Pb2ZrTiO6 (R3m), Ge atom occupying a Ti lattice site (Ge_{Ti}) by HSE06 (remark: this charge state isn't settled) → displacement of the Ge atom from the lattice site (charge +2) 0.19 Å